DFT results

* corundum (Al2O3), substitutional sodium on the aluminum site, charge -1, spin 1/2, about C1 symmetry, nucleus: Al with 6 O at 1.78 to 2.03 Å, 1.96 Å from the atom with the most spin: DD-PBE0 on HSE06 geometries (remark: the sign means little, as η is near 1) ²⁷Al C_Q 4.51 MHz
* Mo2N (#141), self-supporting film (orientation (101), thickness 1.12 nm), 18 atomic layers, Mo termination on both faces, as-cut d_12 = 0.94 Å to the mixed Mo/N subsurface layer: r²SCAN g(E_F), electronic density of states per atom at the Fermi level 0.668 states/(eV atom)
* amorphous In-Ga-Zn oxide (In:Ga:Zn = 1:1:2), O atom (bonded to 1 Ga and 2 Zn; 2.91 Å from the defect) at two interstitial H from a split H2 (charge 0; as one H on metal and a hydroxyl; the metals nearest to either H are Zn at 1.6 Å, Zn at 2.5 Å, In at 2.6 Å, In at 2.6 Å and In at 2.8 Å): r²SCAN (remark: not checked against measurements; a learned potential made the glass; with the core hole its sign may differ) initial-state O 1s core-level binding energy shift relative to the O average in the defect-free film -0.32 eV, O 1s binding energy shift in the initial-state approximation, relative to the same atom without the defect -0.50 eV
* N2O on fluorinated anatase TiO2(101), 5.2 terminal + 5.2 bridging F per nm², non-dissociative adsorption, θ = 0.86 nm⁻²: ωB97M-V//r²SCAN+rVV10 (remark: not checked against measurements) adsorbate binding energy E_b (more negative = stronger binding) -0.23 eV
* Ga vacancy with added 2 H near the interface of Al2O3 on GaN(0001), 0.8 Å deep in GaN, interface 1, Ga-face (0001) GaN/Al2O3: r²SCAN (remark: one site in one model; the defect moves or rebonds away from this site; includes a wider rearrangement of the stack; not checked against measurements) binding energy of 2 H relative to free atoms (positive = bound), in charge state +4 before and after 7.59 eV, binding energy of 2 H relative to free atoms (positive = bound), in charge state +3 before and after 7.16 eV, binding energy of 2 H relative to free atoms (positive = bound), in charge state +2 before and after 7.48 eV, E_bind (positive = bound) referenced to 2 H atoms in vacuum, E_F = E_V of GaN 7.25 eV
* near-interfacial V_O defect with one H atom added, a-ZrO2 on a-Al2O3, 0.1 Å from interface 1 on the amorphous Al2O3 side: r²SCAN (remark: one site in one model; the defect moves or rebonds away from this site; a lower structure may be missing; the passivant doesn't stay bonded at the defect; includes a wider rearrangement of the stack; not checked against measurements) defect passivation energy, H2 molecule reference, mid-gap Fermi level of amorphous ZrO2 (negative = energy released) -0.17 eV
* 1T-HfS2 (#164), substitutional rhodium on the hafnium site, best-case growth conditions for incorporation, μ_Rh = -1.17 eV and μ_Hf = -4.82 eV with the elemental standard states as zero: r²SCAN+rVV10 with HSE06 band edges (remark: not checked against measurements) formation energy at the VBM for charge state -1 1.79 eV, formation energy ΔE_f with the Fermi level at the center of the bandgap 0.86 eV
* hydrogen interstitial (H_i) in amorphous In-Ge oxide with In:Ge = 5:1, q = +1, O–H group with O–In = 2.21, 2.24, 2.25 Å and H···O = 2.09 Å to the next O: r²SCAN (remark: a learned potential made the glass; this method's wavenumbers just missed their lab check) O-H stretching mode frequency (harmonic) 3568 1/cm, d_O-H 0.977 Å, Bader charge on H 0.61 e